Calculated properties

crystal & space group & method & remark & result \\
\hline
Cr₅Co & Cmmm & r²SCAN & doubtful & DOS near E_F (about ±0.2 eV) 0.519 states/eV per atom; DOS spin polarization near E_F 77.81 %; polycrystalline shear modulus in the Voigt-Reuss-Hill approximation 117.3 GPa; Young's modulus (Voigt–Reuss–Hill average) 273.5 GPa; highest spin moment of any atom 2.510 μ_B; isotropic Poisson ratio (VRH) 0.166 \\
KAlSe₂ & I-42d & GGA-PBEsol & - & cell volume per atom 28.0 Å3/atom \\